Si3Ge (P-4m2) doped to a level of 2.5×10²⁰/cm³ by replacing 0.694% of its Si with P, ordered alloy, periodic array of neutral dopants, site beside 4 Si, at the undoped r2SCAN lattice, site symmetry -42m, no spin-orbit coupling
functional: r²SCAN
remark: not checked against measurements; another form is close in energy, and other methods may prefer it
ratio of doped to pristine band group velocity at the Fermi level, with supercell folding corrected for: 1
spectral weight retained by the unfolded band at E_F: 99 %
site-projected band weight on P (Fermi surface): 0.6 %
contribution of the replaced host atom to the band at the Fermi surface before doping: 0.2 %

3C-SiC (F-43m) containing 1.8×10²¹ cm⁻³ of substitutional Te_Si (3.7% of the Si sublattice), non-SOC calculation, ordered array of charge-neutral dopants, undoped r2SCAN cell parameters, dopant point group -43m
functional: r²SCAN
remark: not checked against measurements; another form is close in energy, and other methods may prefer it
ratio of doped to pristine band group velocity at the Fermi level, with supercell folding corrected for: 0.92
spectral weight retained by the unfolded band at E_F: 90 %
site-projected band weight on Te (Fermi surface): 20 %
contribution of the replaced host atom to the band at the Fermi surface before doping: 2.5 %

beta-Ga2O3 (C2/m) containing 1.6×10²¹ boron atoms per cubic centimeter in place of 4.17% of its gallium atoms, periodically repeated neutral dopants, site with 4 O neighbors and point symmetry m, r2SCAN lattice constants of the pristine host, no SOC
functional: LAK on r2SCAN geometries
remark: not checked against measurements; another form is close in energy, and other methods may prefer it
zone-folding-corrected conduction-band group velocity relative to the undoped band's, at the Fermi level that one electron per dopant would give: 0.98
unfolded CB spectral weight at E_F assuming 1 e⁻ per dopant: 93 %
B-projected weight of the conduction band at the E_F expected for one electron per dopant: 0.5 %
projection of the pristine host conduction band onto the atom the dopant replaces, at the Fermi energy assuming one electron per dopant: 2.1 %

Ti-substituted R3m InGaZnO4 (Ga-site fraction 4%, dopant density 4.9×10²⁰ cm⁻³), crystal with separate Ga and Zn layers, neutral dopants in a periodic supercell, undoped r2SCAN lattice parameters, without SOC
functional: TASK on r2SCAN geometries
remark: not checked against measurements
ratio of doped to pristine band group velocity at the Fermi level, with supercell folding corrected for: 0.98
spectral weight retained by the unfolded band at E_F: 99 %
site-projected band weight on Ti (Fermi surface): 0.5 %
contribution of the replaced host atom to the band at the Fermi surface before doping: 0.8 %

WS2 (2H polytype, P63/mmc) containing 5.7×10²⁰ Nb atoms per cm³ on 3.12% of its W lattice sites, ordered uncharged dopants in a bulk layered crystal, r2SCAN+rVV10-optimized lattice of the undoped material, spin-orbit effects ignored
functional: TASK on r2SCAN+rVV10 geometries
remark: not checked against measurements
ratio of doped to pristine band group velocity at the Fermi level, with supercell folding corrected for: 0.99
spectral weight retained by the unfolded band at E_F: 85 %
site-projected band weight on Nb (Fermi surface): 5.8 %
contribution of the replaced host atom to the band at the Fermi surface before doping: 2.1 %

heavily germanium-doped 3C-SiC (F-43m) with 1.56% silicon-site substitution (7.6×10²⁰ cm⁻³), periodic charge-neutral doping, pristine r2SCAN lattice constants, SOC not included
functional: r²SCAN
remark: not checked against measurements
zone-folding-corrected conduction-band group velocity relative to the undoped band's, at the Fermi level that one electron per dopant would give: 1
unfolded CB spectral weight at E_F assuming 1 e⁻ per dopant: 100 %
Ge-projected weight of the conduction band at the E_F expected for one electron per dopant: 1.2 %
projection of the pristine host conduction band onto the atom the dopant replaces, at the Fermi energy assuming one electron per dopant: 1.1 %

La-substituted InGaZnO4 (R3m, 25% of the Zn sublattice, 3.1×10²¹ cm⁻³), crystal with separate Ga and Zn layers, neutral dopants in a periodic supercell, undoped r2SCAN lattice parameters, without SOC
functional: r²SCAN
remark: not checked against measurements
ratio of doped to pristine band group velocity at the Fermi level, with supercell folding corrected for: 0.98
spectral weight retained by the unfolded band at E_F: 84 %
site-projected band weight on La (Fermi surface): 4.8 %
contribution of the replaced host atom to the band at the Fermi surface before doping: 1.9 %

heavily boron-doped 3C-SiC (F-43m) with 0.926% silicon-site substitution (4.5×10²⁰ cm⁻³), periodic charge-neutral doping, pristine r2SCAN lattice constants, SOC not included
functional: TASK on r2SCAN geometries
remark: not checked against measurements
ratio of doped to pristine band group velocity at the Fermi level, with supercell folding corrected for: 0.97
spectral weight retained by the unfolded band at E_F: 85 %
site-projected band weight on B (Fermi surface): 1.1 %
contribution of the replaced host atom to the band at the Fermi surface before doping: 0.2 %